{"compound": "Ba₂Nb₂O₇", "space_group": "Cmc2₁", "method": "r²SCAN", "44 component of the elastic stiffness tensor in Voigt notation [GPa]": 23.2, "55 component of the elastic stiffness tensor in Voigt notation [GPa]": 82.3, "66 component of the elastic stiffness tensor in Voigt notation [GPa]": 55.6}
{"compound": "PdAg2S", "space_group": "Cmcm", "system": "holes", "method": "HSE06 with spin–orbit coupling", "Seebeck coefficient at 900 K and a carrier concentration of 1e+18 cm⁻³ [μV/K]": 0, "Seebeck coefficient at 900 K and a carrier concentration of 1e+19 cm⁻³ [μV/K]": 1, "Seebeck coefficient at 900 K and a carrier concentration of 1e+20 cm⁻³ [μV/K]": 2, "Seebeck coefficient at 900 K and a carrier concentration of 1e+21 cm⁻³ [μV/K]": 17}
{"compound": "Ti2Pt2InBi", "space_group": "I-42d", "system": "at 300 K", "method": "r²SCAN", "phonon thermal conductivity in the a direction inside one 100 nm grain [W/mK]": 4.0, "lattice contribution to the thermal conductivity along b within one grain of size 100 nm [W/mK]": 4.0, "intragrain lattice thermal conductivity along c for a grain size of 100 nm [W/mK]": 3.6}
{"compound": "MgTe₄Y₂", "space_group": "C2/m", "method": "r2SCAN+rVV10", "average Y vibrational frequency ωav [1/cm]": 134, "average Mg vibrational frequency ωav [1/cm]": 178, "average Te vibrational frequency ωav [1/cm]": 99}
{"compound": "FeP₄Ru", "space_group": "P2/m", "system": "conduction-band electrons", "method": "r2SCAN with spin–orbit coupling", "remark": "The undoped crystal's own electrons and holes change the coefficient by 10 μV/K or more up to 10¹⁹ per cm³ at 600 K and up to 10²⁰ at 900 K, and the second set's often at heavier doping and lower temperature too. Those values, of which some even have their sign reversed, hang on the gap, and on giving electrons and holes the same relaxation time. r2SCAN usually makes a gap too narrow. HSE06 gives these bands a gap of 1.11 eV", "peak τ-scaled power factor σS²/τ at 300 K [×10¹⁰ W/(m K² s)]": 13, "peak τ-scaled power factor σS²/τ at 600 K [×10¹⁰ W/(m K² s)]": 33, "peak τ-scaled power factor σS²/τ at 900 K [×10¹⁰ W/(m K² s)]": 50}
{"compound": "ZrTa2N", "space_group": "P4/nmm", "method": "r²SCAN", "superconducting gap Δ [meV]": 0.30, "relative variation of the superconducting energy gap Δ [%]": 63, "London penetration depth λL [nm]": 53, "ξ [nm]": 200, "renormalized Sommerfeld coefficient γ0(1 + λep) [mJ/(K² mol of formula units)]": 9.2, "D(EF) including both spins [per eV per atom]": 0.62}
{"compound": "FeMgO₄Rh", "space_group": "P4₁22", "method": "r2SCAN+U", "average Mg vibrational frequency ωav [1/cm]": 337, "average Fe vibrational frequency ωav [1/cm]": 237, "average Rh vibrational frequency ωav [1/cm]": 252, "average O vibrational frequency ωav [1/cm]": 466}
{"compound": "AsHO₅SrZn", "space_group": "P2₁2₁2₁", "method": "r²SCAN", "phonon frequency ω of the mode with the highest Raman intensity [1/cm]": 808, "percent area of the most intense Raman band": 30, "absolute Raman efficiency of the dominant peak [×10⁻⁹ per cm per sr]": 150, "Raman efficiency summed over all modes [×10⁻⁹ per cm per sr]": 510, "isotropic average of the electronic dielectric tensor": 3.19}
{"compound": "GaMgO₄V", "space_group": "P4₁22", "method": "r2SCAN+U", "constant-volume specific heat capacity at 298 K [kJ/(kg K)]": 0.606}
{"compound": "AlGaO₃", "space_group": "Pna2₁", "system": "at 600 K", "method": "r²SCAN", "cubic anharmonicity of the forces at classical thermal amplitudes as a percentage of the harmonic term": 18, "percentage share of four-phonon interactions in the scattering of heat-conducting phonons": 31, "percentage contribution of tunneling to thermal conductivity": 64}
{"compound": "GaPSe2S2", "space_group": "P1", "method": "r2SCAN+rVV10 and r2SCAN", "remark": "signs depend on the cell's orientation", "piezoelectric constant d11 [pC/N]": -2.6, "piezoelectric constant d12 [pC/N]": -2.1, "piezoelectric constant d13 [pC/N]": 2.5, "piezoelectric constant d14 [pC/N]": -1.4, "piezoelectric constant d15 [pC/N]": 1.2, "piezoelectric constant d16 [pC/N]": -1.0}
{"compound": "Ba₃O₉W₂", "space_group": "R3̄c", "system": "conduction-band electrons", "method": "HSE06 with spin–orbit coupling", "Seebeck coefficient at 300 K and a carrier concentration of 1e+18 cm⁻³ [μV/K]": -725, "Seebeck coefficient at 300 K and a carrier concentration of 1e+19 cm⁻³ [μV/K]": -527, "Seebeck coefficient at 300 K and a carrier concentration of 1e+20 cm⁻³ [μV/K]": -328, "Seebeck coefficient at 300 K and a carrier concentration of 1e+21 cm⁻³ [μV/K]": -126}
{"compound": "vanadium dioxide(A)", "space_group": "P4/ncc", "system": "at 300 K", "method": "r2SCAN+U", "phonon thermal conductivity in the a direction inside one 100 nm grain [W/mK]": 4.3, "lattice contribution to the thermal conductivity along b within one grain of size 100 nm [W/mK]": 4.3, "intragrain lattice thermal conductivity along c for a grain size of 100 nm [W/mK]": 6.5}
{"compound": "F₆VY", "space_group": "Fm3̄m", "method": "r2SCAN+U and HSE06", "remark": "has imaginary modes", "frequency of the highest polar LO mode [1/cm]": 655}
{"compound": "Ba₂O₅Sc₂", "space_group": "Pbam", "system": "p-type carriers", "method": "r2SCAN with spin–orbit coupling", "remark": "The holes are so heavy that they may hop rather than move in bands, which the calculation assumes", "Seebeck coefficient at 300 K and a carrier concentration of 1e+18 cm⁻³ [μV/K]": 732, "Seebeck coefficient at 300 K and a carrier concentration of 1e+19 cm⁻³ [μV/K]": 534, "Seebeck coefficient at 300 K and a carrier concentration of 1e+20 cm⁻³ [μV/K]": 336, "Seebeck coefficient at 300 K and a carrier concentration of 1e+21 cm⁻³ [μV/K]": 144}
{"compound": "Na₂HPO₃·5H₂O", "space_group": "Pmn2₁", "method": "r2SCAN+rVV10 and r2SCAN", "dimensionless Fröhlich coupling strength for electrons": 3.60, "binding energy of the electron polaron [meV]": 231, "polaron-renormalized electron effective mass [m_e]": 1.8, "mean polar LO phonon energy [meV]": 61}
{"compound": "lead diselenide (PbSe₂)", "space_group": "Pa3̄", "system": "conduction-band electrons", "method": "HSE06 with spin–orbit coupling", "peak τ-scaled power factor σS²/τ at 300 K [×10¹⁰ W/(m K² s)]": 23, "peak τ-scaled power factor σS²/τ at 600 K [×10¹⁰ W/(m K² s)]": 35, "peak τ-scaled power factor σS²/τ at 900 K [×10¹⁰ W/(m K² s)]": 42}
{"compound": "B₆CLi", "space_group": "Amm2", "system": "p-type carriers", "method": "r2SCAN with spin–orbit coupling", "Seebeck coefficient at 600 K and a carrier concentration of 1e+18 cm⁻³ [μV/K]": 630, "Seebeck coefficient at 600 K and a carrier concentration of 1e+19 cm⁻³ [μV/K]": 433, "Seebeck coefficient at 600 K and a carrier concentration of 1e+20 cm⁻³ [μV/K]": 245, "Seebeck coefficient at 600 K and a carrier concentration of 1e+21 cm⁻³ [μV/K]": 113}
{"compound": "barium hexathiohypodiphosphate (Ba₂P₂S₆)", "space_group": "P2₁/c", "system": "p-type carriers", "method": "r2SCAN with spin–orbit coupling", "Seebeck coefficient at 600 K and a carrier concentration of 1e+18 cm⁻³ [μV/K]": 762, "Seebeck coefficient at 600 K and a carrier concentration of 1e+19 cm⁻³ [μV/K]": 564, "Seebeck coefficient at 600 K and a carrier concentration of 1e+20 cm⁻³ [μV/K]": 367, "Seebeck coefficient at 600 K and a carrier concentration of 1e+21 cm⁻³ [μV/K]": 176}
{"compound": "CaF₆MgSr", "space_group": "P3̄1c", "method": "HSE06", "optical dielectric constant": 1.94, "index of refraction (n)": 1.39, "birefringence magnitude": 0.018, "normal-incidence reflectance below the band gap": 0.027, "electronic part of the polarisability (αel) [Å³ per formula unit]": 7.78}
{"compound": "rubidium tetraperoxoniobate (Rb₃Nb(O₂)₄)", "space_group": "I4̄2m", "method": "r²SCAN", "rms vibrational amplitude of rubidium along a single axis at T = 0 K [Å]": 0.055, "rms vibrational amplitude of niobium along a single axis at T = 0 K [Å]": 0.038, "rms vibrational amplitude of oxygen along a single axis at T = 0 K [Å]": 0.069}
{"compound": "Ag₂CdGeSe₃Te", "space_group": "Cm", "system": "p-type carriers", "method": "HSE06 with spin–orbit coupling", "Seebeck coefficient at 300 K and a carrier concentration of 1e+18 cm⁻³ [μV/K]": 431, "Seebeck coefficient at 300 K and a carrier concentration of 1e+19 cm⁻³ [μV/K]": 246, "Seebeck coefficient at 300 K and a carrier concentration of 1e+20 cm⁻³ [μV/K]": 116, "Seebeck coefficient at 300 K and a carrier concentration of 1e+21 cm⁻³ [μV/K]": 57}
{"compound": "wurtzite boron phosphide", "method": "r²SCAN", "square root of the c-axis mean-square displacement (MSD) of B at 298 K [Å]": 0.060, "root-mean-square displacement of boron perpendicular to the c axis at 298 K [Å]": 0.060, "square root of the c-axis mean-square displacement (MSD) of P at 298 K [Å]": 0.051, "root-mean-square displacement of phosphorus perpendicular to the c axis at 298 K [Å]": 0.052}
{"compound": "AgMgCrF6", "space_group": "P-31c", "system": "at 300 K", "method": "r2SCAN+U", "κ_lat [W/mK]": 2.2, "isotopically pure lattice thermal conductivity [W/mK]": 2.2, "lattice thermal conductivity at a grain size of 100 nm [W/mK]": 1.9, "lattice thermal diffusivity [mm²/s]": 0.85, "isochoric volumetric heat capacity [MJ/(m³ K)]": 2.54, "anharmonic phonon line width in % of frequency (heat-capacity-weighted average)": 2.8}
{"compound": "AgBiOTe", "space_group": "P4/nmm", "method": "r²SCAN", "energy above the hull (EAH) [meV/atom]": 13, "atomization energy per atom [eV atom⁻¹]": 3.19, "density ρ [g/cm^3]": 9.00, "E_form (SOC) [eV atom⁻¹]": -0.515}
{"compound": "LuPd₂Sn", "space_group": "Fm3̄m", "method": "r²SCAN", "remark": "without LO-TO splitting", "highest Γ-point phonon frequency [1/cm]": 135}
{"compound": "cobaltkieserite (CoSO₄·H₂O)", "method": "r2SCAN+U and HSE06", "static k value": 6.8}
{"compound": "LiGeBO4", "space_group": "I-4", "method": "r²SCAN", "square root of the c-axis mean-square displacement (MSD) of O at 298 K [Å]": 0.084, "root-mean-square displacement of oxygen perpendicular to the c axis at 298 K [Å]": 0.074}
{"compound": "Ba3ZnTa2O9", "space_group": "P-3m1", "system": "at 600 K", "method": "r²SCAN", "cubic anharmonicity of the forces at classical thermal amplitudes as a percentage of the harmonic term": 20, "percentage share of four-phonon interactions in the scattering of heat-conducting phonons": 15, "percentage contribution of tunneling to thermal conductivity": 24}
{"compound": "C6H6N4O3Pb", "space_group": "P-1", "system": "holes", "method": "HSE06 with spin–orbit coupling", "peak τ-scaled power factor σS²/τ at 300 K [×10¹⁰ W/(m K² s)]": 8.7, "peak τ-scaled power factor σS²/τ at 600 K [×10¹⁰ W/(m K² s)]": 9.0, "peak τ-scaled power factor σS²/τ at 900 K [×10¹⁰ W/(m K² s)]": 9.5}
{"compound": "orthorhombic CsCaI3", "space_group": "Pnma", "method": "r2SCAN+rVV10", "constant-volume specific heat capacity at 298 K [kJ/(kg K)]": 0.221}
{"compound": "SrAs3", "space_group": "C2/m", "system": "electrons", "method": "r2SCAN with spin–orbit coupling", "remark": "The undoped crystal's own electrons and holes change the coefficient by 10 μV/K or more up to 10²⁰ per cm³ at 300 K, up to 10²⁰ at 600 K and up to 10²⁰ at 900 K, and the second set's often at heavier doping and lower temperature too. Those values, of which some even have their sign reversed, hang on the overlap, and on giving electrons and holes the same relaxation time. r2SCAN can close a real gap", "Seebeck coefficient at 600 K and a carrier concentration of 1e+18 cm⁻³ [μV/K]": 6, "Seebeck coefficient at 600 K and a carrier concentration of 1e+19 cm⁻³ [μV/K]": 4, "Seebeck coefficient at 600 K and a carrier concentration of 1e+20 cm⁻³ [μV/K]": -24, "Seebeck coefficient at 600 K and a carrier concentration of 1e+21 cm⁻³ [μV/K]": -68}